compound; space group; system; method; remark; result
dissociative attachment (e + NbF → Nb⁻ + F, gas phase); -; -; CCSD(T)//ωB97X-D3(BJ); "not checked against measurements; an atom's spin-orbit lowering may be too small"; thermochemical onset at 0 K 5.05 eV
TiSi2; Fddd; randomly placed B atoms on Si sites, 2.9 per 100 lattice sites, or 4% of the Si sites; r2SCAN on PBEsol geometries; -; "approximate relative contribution of titanium to the PDOS at E_F 82 %; approximate relative contribution of silicon to the PDOS at E_F 17 %; approximate relative contribution of boron to the PDOS at E_F 1 %"
gas-phase ion-pair formation e⁻ + APTES → Si(OEt)3⁻ + NH2CH2CH2CH2⁺ (rearranged) + e⁻; -; parent molecule: (3-aminopropyl)triethoxysilane; B2GP-PLYP-D3(BJ)//ωB97X-D3(BJ); not checked against measurements; thermochemical onset at 0 K 8.41 eV
BH* → B* + H* on Ir(111); -; -; RPBE//rev-vdW-DF2; -; energy barrier for the surface reaction from the adsorbed initial state 0.50 eV
Ru; P63/mmc; Li on Ru's site at the I1 stacking fault on (0001); PBEsol on r2SCAN geometries; "not checked against measurements; the reference site may not be converged"; "E_seg at the site nearest the fault plane, negative for binding -0.204 eV; segregation energy at the lowest-energy site near the fault (negative = bound) -0.202 eV"
gallium phosphide (GaP); F-43m; substitutional Si solute on the P site at a coherent (111) twin boundary, rotational twin, defect charge q = -1; r2SCAN (VASP); "not checked against measurements; uncertain by about 0.005 eV from the potential step across the fault"; "dopant segregation energy at the site closest to the fault plane, taken from the side of the polar fault with the lower dopant energy, negative values meaning segregation is favored 0.007 eV; dopant segregation energy at the most favorable site near the fault, taken from the side of the polar fault with the lower dopant energy, negative values meaning segregation is favored -0.002 eV"
yttrium- and cerium-doped Pca2_1 ZrO2 with the two dopants on 6.25% and 3.12% of the cation sites respectively and 1.56% of the O sites vacant for charge compensation; -; no applied stress, one quasirandom Zr29Y2CeO63 supercell, lowest-energy route found for polarity inversion of 32 f.u., path unconstrained; HSE06 on r2SCAN+rVV10 geometries; not checked against measurements; polarization switching barrier 25.7 meV per formula unit
Si(100)-(2×1):H with one H per dimer atom; -; reaction Si-H* + HfCp(OMe)3 → Si-OMe* + HfH(C5H5)(OMe)2 (HfCp(OMe)3 = (cyclopentadienyl)trimethoxohafnium), cell footprint 1.18 nm², gas pressure set to 10 Pa; transition-state theory on optB88-vdW//r2SCAN+rVV10; "r2SCAN+rVV10 missed its lab check on sticking probabilities; the saddle covers only part of the step"; "log10(net TOF / s⁻¹) at 150 °C, without competing reactions -4.5; log10(net TOF / s⁻¹) at 250 °C, without competing reactions -4.4; log10(net TOF / s⁻¹) at 350 °C, without competing reactions -4.3; log10(net TOF / s⁻¹) at 450 °C, without competing reactions -4.2"
gas-phase reaction MoO2Cl2(NMe3) → MoO2Cl2 + NMe3; -; -; a collision-limit estimate on PBE0-D3(BJ); not checked against measurements; "upper limit of log10 k∞ (k∞ in s⁻¹) at 200 °C 10.1; upper limit of log10 k∞ (k∞ in s⁻¹) at 300 °C 11.6; upper limit of log10 k∞ (k∞ in s⁻¹) at 400 °C 12.7"
bare, unpassivated (110) RuAl; -; "surface Ru atom (bonded to H, 6 Al and 4 Ru; level with the adsorbate-free surface's top heavy atom; one of 2 alike) beside intact adsorbed Zr(NMe2)4, θ = 1.00 nm⁻²"; r2SCAN+rVV10; -; "length of the Ru–H bond 2.05 Å; shortest Ru–Al bond 2.53 Å; d_max(Ru–Al) 2.64 Å; Ru-Ru bond length (min) 2.97 Å; longest Ru–Ru bond length 3.02 Å"
α-quartz silica; -; pair made of a vacant O site and a vacant O site, charge -1, spin 1/2, about C2 symmetry, nucleus: O with 2 Si at 1.62 Å, 6.03 Å from the atom with the most spin, mean of 2 alike; hybrid DFT (HSE06); -; "¹⁷O isotropic hyperfine coupling constant -4.01 MHz; oxygen-17 anisotropic hyperfine constant b, defined by A∥ = a + 2b -0.15 MHz; eQV_zz/h at the ¹⁷O nucleus -5.56 MHz; EFG asymmetry (V_xx − V_yy)/V_zz 0.16; site spin magnetisation (Voronoi-cell integration) 0.002 electrons"
the gas-phase dissociative electron attachment e⁻ + ZnMe(O2CH) → Zn(O2CH)⁻ (rearranged) + CH3; -; -; ωB97M-V//ωB97X-D3(BJ); not checked against measurements; thermochemical onset at 0 K 1.20 eV
amorphous WO3 with 4.1 OH per nm² (a model of tungsten's native oxide); -; "reaction BuPO3H2 → PC4H11O3(H)* (in which the surface's O-H bond parts, with what it took from the surface in brackets; BuPO3H2 = butylphosphonic acid), 1.46 nm² cell, gas at 10 Pa"; transition-state theory on optB88-vdW//r2SCAN+rVV10; "r2SCAN+rVV10 missed its lab check on sticking probabilities; no saddle was found; one patch of a glass that a learned potential made; the product can fall back, so it assumes a further step that takes 1 s"; "log10(net TOF / s⁻¹) at 150 °C, without competing reactions 4.2; log10(net TOF / s⁻¹) at 250 °C, without competing reactions 0.5; log10(net TOF / s⁻¹) at 350 °C, without competing reactions -2.2; log10(net TOF / s⁻¹) at 450 °C, without competing reactions -4.3"
one Cu atom on free-standing monolayer 1H-NbS2 with one S vacancy in the upper face; -; where it lands from above, in a periodic sheet of 47 atoms; rev-vdW-DF2; -; work function of the face carrying the atom 6.01 eV
Co2YB2; I4/mmm; -; RPBE; not checked against measurements; "specific Sharvin conductance, (001) plane 0.666 ×10¹⁵ S/m²; specific Sharvin conductance, (100) plane 0.422 ×10¹⁵ S/m²; specific Sharvin conductance, (110) plane 0.472 ×10¹⁵ S/m²; specific Sharvin conductance, (101) plane 0.475 ×10¹⁵ S/m²; specific Sharvin conductance, (111) plane 0.480 ×10¹⁵ S/m²; ⟨G/A⟩ in the ballistic limit, averaged over all plane normals 0.520 ×10¹⁵ S/m²"
bare Co(0001); -; "reaction Ru(tmm)(CO)3 → C7H5O3Ru* + H* (by C-H scission; Ru(tmm)(CO)3 = tricarbonyl(trimethylenemethane)ruthenium) at a full inhibitor layer of 3-hexyne (bound by hexyne → C6H9* + ½ H2; 3.4 per nm²), 1.47 nm² cell, gas at 10 Pa"; transition-state theory on rev-vdW-DF2//r2SCAN+rVV10; "not checked against measurements; from a constrained structure, not a true saddle; the top may be a constrained point on the way into the layer; with estimated vibrations"; "Arrhenius activation energy of the surface reaction starting from the adsorbed state at 250 °C 2.40 eV; log k (base 10, k in s⁻¹) for the surface reaction from the adsorbed state at 250 °C -11.8; log10(k_rev/s⁻¹) at 250 °C 7.9; log10 of the fraction of impinging molecules that react at 250 °C -26.5"
5-layer stack of MoS2 in AbA BcB CbC BcB CbC stacking; -; sites labeled bottom to top, uppercase for anions and lowercase for cations; r2SCAN+rVV10; not checked against measurements; "binding energy per pair of adjacent layers 22.30 meV/Å^2; potential step ΔV (upper minus lower vacuum) -56.1 mV; P_2D (out of plane, positive upward) -0.497 pC/m"
c-indium oxide; -; Ni substitutional on In, charge -1, spin 1, on the In site with 6 O at a mean 2.18 Å, about S6 symmetry, nucleus: Ni with 6 O at 2.15 Å, part of the defect and with the most spin; DD-PBE0 on HSE06 geometries; -; site spin magnetisation (Voronoi-cell integration) 1.753 electrons
gas-phase dissociative ionization e⁻ + GaH3(thf) → GaH3 + THF⁺ + 2 e⁻; -; thf: tetrahydrofuran; ωB97M-V//ωB97X-D3(BJ); not checked against measurements; thermochemical onset at 0 K 9.93 eV
O-adsorbed Cu(100) (θ = 1.0 O/nm², initially adsorbate-free surface); -; lateral cell area of 1.01 nm²; rev-vdW-DF2//r2SCAN+rVV10; r2SCAN+rVV10 missed its lab check on level shifts; "E_vac − E_F 4.86 eV; work function change upon surface modification 0.10 eV"
O vacancy in the vicinity of the a-In2O3/a-HfO2 interface; -; at a depth of 0.3 Å in amorphous In2O3 from interface 2, with 2 Hf and 2 In nearest neighbors; hybrid DFT (HSE06); one site in one model; "total spin magnetic moment (q = 0) 0.00 μ_B; d_min(In–In) across the vacancy, q = 0 3.00 Å"
gas-phase reaction [MnI2]2 → 2 MnI2; -; -; a collision-limit estimate on ωB97M(2)//PBE0-D3(BJ); "not checked against measurements; a ground state's spin is unsure"; "upper limit of log10 k∞ (k∞ in s⁻¹) at 200 °C 2.0; upper limit of log10 k∞ (k∞ in s⁻¹) at 300 °C 4.9; upper limit of log10 k∞ (k∞ in s⁻¹) at 400 °C 6.9"
hydrogenated amorphous silicon nitride (a-SiN:H, 20 at.% H, Si44N62H26 supercell); -; one triplet O2 molecule; r2SCAN+rVV10; "not checked against measurements; the glass is a bond-switching model; the search can miss sites where the gas takes an electron or reacts; for the intact gas, which may also react with the glass; may be too low, as a cell with no path isn't counted; in some cells the gas is partly an ion, which semilocal DFT favours, or some of the gas's spin passes to the glass"; "permeation energy barrier ΔE_perm (top of the easiest pathway through the glass, with the free gas as zero), median value for 4 cells 1.85 eV; ZPVE-corrected permeation energy barrier (top of the easiest percolation path through the glass, free gas taken as zero, median over 4 cells) 1.90 eV; activation energy for diffusion, from the most stable site to the top of the easiest path through the glass (median of 4 cells) 1.81 eV; migration energy E_m including zero-point energy (highest point of the easiest path across the glass, relative to the most stable site, 4-cell median) 1.83 eV"
F-doped SnO2 (P42/mnm, 3.12% of O sites substituted, 1.7×10²¹ cm⁻³); -; periodic dopants in charge state q = 0, undoped lattice parameters from r2SCAN, w/o SOC; LAK on r2SCAN geometries; not checked against measurements; number of free electrons per dopant atom 1
H2O_ads + I_ads → HI_ads + OH_ads over PtSi(011) with Si termination (cell axes b < a < c); -; -; rev-vdW-DF2; -; "transition-state O–H bond length for the bond being broken 1.44 Å; H–I distance in the transition state, forming bond 1.76 Å; magnitude of the imaginary vibrational wavenumber at the saddle point, slab kept rigid 184 cm^-1; net charge on the adsorbate at the saddle point (Bader partitioning) -0.65 e; zero-point energy correction to the forward activation energy -0.16 eV"
the aqueous cleavage of the Ge-O bond of Ge(OH)3-OGe(OH)3 (a cluster model of GeO2) by H2SO4; -; 3 further explicit waters, etchant at 1 mol/L, its parts already together, associative path; ωB97M-V/SMD//B3LYP-D4; this method missed its lab check; "reactant-complex free energy at 25 °C, referenced to the free reactants 8.4 kJ/mol; relative Gibbs energy of TS1 (Ge-O bond forming and H transfer, 25 °C, separated reactants taken as zero) 29.1 kJ/mol; relative free energy ΔG of the adduct IM1 at 25 °C (separated reactants taken as zero) 8.4 kJ/mol; relative Gibbs energy of the adduct INT2 (25 °C, separated reactants as zero) 28.6 kJ/mol; Int3 adduct free energy vs. free reactants (25 °C) 34.0 kJ/mol; Gibbs free energy of the product complex relative to the separated reactants at 25 °C 21.3 kJ/mol"
elementary step CH3CH(CH3)O* + * → CH3C(CH3)O* + H* on Al3Ti(110) with Al termination; -; -; r2SCAN+rVV10//rev-vdW-DF2; not checked against measurements; ΔE of reaction with adsorbates at infinite separation 1.06 eV
amorphous phase of In-Ga-Zn-O with 1:2:1 cation stoichiometry; -; "Ga atom (bonded to 4 O; 3.06 Å from the defect) (the lower in coupling of 2 such) at interstitial H (charge +1; as a hydroxyl; nearest metals Ga at 2.4 Å, Ga at 2.4 Å, Zn at 2.4 Å, Ga at 2.7 Å and Zn at 2.8 Å)"; DFT (r2SCAN); "such values missed their lab check; a learned potential made the glass"; "quadrupole interaction constant C_Q of the ⁷¹Ga nucleus 11.8 MHz; electric-field-gradient (EFG) asymmetry η 0.81"
gaseous PHCl⁺; -; singlet, cation of: chlorohydridophosphorus; ωB97X-D3(BJ); -; ZPE 0.252 eV
glassy InGaZnO4; -; "O atom (bonded to 1 In, 1 Ga and 2 Zn; 2.64 Å from the defect) at an O vacancy holding two H (charge 0; as two H on metals; the missing O was bonded to 1 Ga and 3 Zn; nearest metals Zn at 1.7 Å, Zn at 1.9 Å, Zn at 2.5 Å, Ga at 3.1 Å and In at 3.4 Å)"; LAK on r2SCAN geometries; "such values missed their lab check; a learned potential made the glass; the sign means little, as η is near 1"; ¹⁷O quadrupolar coupling constant C_Q -1.84 MHz
Cu in place of one W atom 2.2 Å below the W(110) surface; -; -; rev-vdW-DF2; -; "height of the copper atom over the uppermost atoms of the pristine surface -2.23 Å; Cu displacement from the ideal lattice site 0.06 Å; shortest Cu–W distance 2.72 Å; Bader charge on Cu -0.20 e; max. host atom displacement 0.09 Å"
the gas-phase protolysis Ni(CH2CHCH2)Cp + HCl → Ni(CH2CHCH2)Cl + CpH; -; -; r2SCAN-D4//ωB97X-D3(BJ); the same calculation in ωB97M-V missed its lab check on transition metals' reaction enthalpies; reaction enthalpy ΔH_r (298 K) 57.3 kJ/mol